rev-vdW-DF2 predicts that Hg6AsP3Cl4 (P1) has a theoretical band gap of 0.83 eV.
DFT (r2SCAN) predicts that the (10-10) Zr3PtNi2Zn3 surface (No. 189) (6.0 Å film) has a theoretical band gap of 0.00 eV.
DFT (PBEsol) predicts that the (11-20) VNbCSn surface (No. 187) (6.3 Å film) has a theoretical band gap of 0.00 eV.
HSE06+D3(BJ) predicts that a nanosheet of TaW2S3Se3 (No. 8) (2 layers) has a theoretical band gap of 0.00 eV.
HISS predicts that RuAl6Si2 (No. 189) has a theoretical band gap of 0.00 eV.
HSEsol+SOC predicts that the (1 0 0) Ag5F3Br2 surface (No. 12) (15.4 Å film) has a theoretical band gap of 1.00 eV.
DFT (PBEsol) predicts that SrAuGa2Sn (No. 44) has a theoretical band gap of 0.00 eV.
DFT (PBEsol) predicts that Sr4Mn3ReSi4 (No. 121) has a theoretical band gap of 0.00 eV.
DFT (r2SCAN) gives Ga2AlN2P (No. 5) a theoretical band gap of 0.23 eV.
DFT (PBEsol) predicts that the (001) surface of Ti2Mo6Al (C2/m) (9.6 Å film) has a theoretical band gap of 0.00 eV.
DFT (LDA) predicts that YSc3Sb4 (No. 65) has a theoretical band gap of 0.00 eV.
DFT (LDA) predicts that the (111) surface of Rb2TaCl6 (Fm-3m) (11.5 Å film) has a theoretical band gap of 0.00 eV.
hybrid DFT (HSE06) predicts that the (1 1 0) Ru2PtNiAl4 surface (No. 123) (4.3 Å film) has a theoretical band gap of 0.00 eV.
HSE12 gives the (1 0 0) ordered Mg0.4Zn0.6S0.8Se0.2 surface (No. 119) (3.9 Å film) a theoretical band gap of 4.19 eV.
DFT (PBEsol) gives the (0 0 1) Al2V2O7 surface (No. 15) (14.5 Å film) a theoretical band gap of 0.00 eV.
DFT (LDA) gives a nanosheet of HfTiSnS6 (No. 146) (1 layer) a theoretical band gap of 0.45 eV.